Computed values

1. ordered Ga0.5Al0.5N in R3m, No. 160: PBEsol+D3 calculated widest gap near the Fermi level 2.646 eV, calculated gap between filled and empty levels 2.646 eV
2. GaBN2 in P3m1, No. 156, (11-20) slab, 4.3 Å film: r²SCAN ionization energy 5.38 eV
3. Ti5TaCo6, thin film exposing the (010) face, about 12 Å thick ({110} on the underlying cubic axes), with Pt for the outermost Co: MS-B86bl magnetic moment 0.43 μB per atom
4. ordered PdIn0.5Al0.5, thin film exposing the (110) face, about 9 Å thick: PBEsol lattice constant a 4.319 Å, lattice constant b 6.696 Å, mean distance to the nearest neighbour 2.602 Å, height between the outermost atoms 6.845 Å